Simulation summary

monoclinic Zr3S2Se2Te2 (C2/m, monoclinic)
functional: r2SCAN+D3(BJ)
computed VBM–CBM gap: 0.00 eV